According to scalar-relativistic Hartree-Fock, an isolated pair of neutral Cr and Hf atoms (lowest electronic state found, head-on collision, by centre-of-mass energy) (remark: not checked against measurements; lacks spin-orbit coupling, which matters here) has a turning-point distance for a collision energy of 10 eV of 1.618 Å, a turning-point distance for a collision energy of 30 eV of 1.329 Å and a turning-point distance for a collision energy of 100 eV of 1.054 Å.

According to r2SCAN-D4//PBE0-D3(BJ), the gas-phase reaction Co(thd)2 → Co(thd) + thd (thd: 2,2,6,6-tetramethyl-3,5-heptanedionato) (remark: not checked against measurements) has a ΔH_diss(298 K) of the bond of 445.2 kJ/mol.

At the ωB97M-V//ωB97X-D3(BJ) level, gaseous ZnEt(OH) (name: ethyl(hydroxo)zinc) shows an E(cation//cation) − E(cation//neutral) of -0.59 eV.

According to PBE0-D3(BJ), the gas-phase reaction GeHMe3 → GeMe3 + H has a Ge-H bond distance to the departing ligand in the reactant complex of 1.539 Å, a total Wiberg-Mayer bond order to the dissociating ligand of 0.93, a relaxed force constant of the breaking bond of 255 N/m, a net Bader charge on the leaving group in the reactant of -0.39 e and an unrelaxed electronic dissociation energy of 362 kJ/mol.

At the ωB97M(2)//PBE0-D3(BJ) level, the gas-phase reaction Si(NMe2)3(NEtMe) → Si(NMe2)3 + NEtMe (remark: not checked against measurements) shows a ΔH_diss(298 K) of the bond of 420.5 kJ/mol.

At the rev-vdW-DF2 level, solid Ga(dmap)2(Me) (crystalline molecular solid, P1̄ symmetry, primitive-cell Z = 2) (remark: this method missed its lab check on differences between like compounds; melting and decomposition are ignored; this method overstates metal-organics' vapor pressures, on average over tenfold; this functional's sublimation energies depend on the pseudopotentials) shows a log10(p_vap/Pa) at 25 °C of -1.4, a log10(p_vap/Pa) at 50 °C of 0.0, a log10(p_vap/Pa) at 100 °C of 2.3, a log10(p_vap/Pa) at 150 °C of 3.9 and a temperature at which the vapour pressure of the solid reaches 1 Torr of 370 K.

At the r2SCAN+rVV10 level, wurtzite GaN alloyed with Zn and Ge at 16.7% and 16.7% of the cation sites, respectively (unstressed, disorder represented by a single Ga₃₂Zn₈Ge₈N₄₈ quasirandom cell) shows a mean Born effective charge of Ga, ⊥ c of 2.67 e, a mean BEC of Ga along c of 2.80 e, a mean Born effective charge of Zn, ⊥ c of 1.91 e, a mean BEC of Zn along c of 2.03 e, a mean Born effective charge of Ge, ⊥ c of 3.12 e and a mean BEC of Ge along c of 3.25 e.

At the rev-vdW-DF2 with HSE06 band edges level, interstitial Mn in rutile TiO2 (space group P42/mnm) (with the pure elements as reservoirs) (remark: a lower state may be missing; not checked against measurements) shows a defect formation energy with EF halfway between the VBM and CBM of -2.83 eV and a q minimizing the formation energy E_f(q) at EF = Eg/2 above the VBM of 4 e.

At the LAK with a full core hole on r2SCAN geometries level, an O atom (neighbours Zn at 1.96 Å (which has 4 O), Zn at 1.97 Å (4 O), Zn at 2.01 Å (4 O), In at 2.22 Å (6 O)) in In-Ga-Zn oxide (amorphous, 1:1:4 metal atomic ratio) (melt-quench model no. 1, without defects, 1 eV smearing, energy calibration from the experimental ZnO peak position) (remark: such values missed their lab check; a learned potential made the glass) shows an O K-edge absorption onset at a cross section of 0.25 Mb of 531.65 eV, an O K-edge absorption centroid position in the 528–548 eV window of 538.64 eV, a photon energy of the 1st of 4 absorption maxima at the oxygen K edge of 533.0 eV, an energy of the 2nd of 4 maxima in the oxygen K-edge X-ray absorption spectrum of 536.0 eV, an E_peak (O K-edge absorption, peak 3 of 4) of 539.4 eV and a X-ray absorption peak energy Ep (O K edge, 4th of 4 peaks) of 546.8 eV.

At the r2SCAN+rVV10 level, the band of the Al-O stretch of OH bonded to two Al (mixed with the motion of the slab's own bonds; one mode per cell) at the reacting site after the step O-H* + SiCl4 → O-SiCl3* + HCl on hydroxylated α-Al₂O₃(0001) with a bridging OH density of 15.3 nm⁻² (supercell cross-section 1.4 nm²) (remark: the product may have lower forms; less sure, as it couples to atoms that were held) shows a proportion of the band due to the named motion of 55 %.

At the RPBE//rev-vdW-DF2 level, the reaction W(C6H6)2* + O* → W(cyclo[CCHCHCHCHCH])(C6H6)* + OH* on W(110) (remark: this method puts whole depositions too far uphill) shows a ΔrE for separately adsorbed species of -2.47 eV.

At the r2SCAN + Kubo-Greenwood on PBEsol geometries level, site-exchange disorder in Al₃Nb (niobium trialuminide) (space group I4/mmm, No. 139) (D0_22 structure, long-range order parameter S = 0.75 (1 = ordered, 0 = random), static lattice, orientationally averaged) (remark: not checked against measurements; may be somewhat high, as the method gives the perfect crystal a resistivity too; the host has few or slow carriers, so it may be off severalfold) shows a ρ0 of 240 uOhm cm.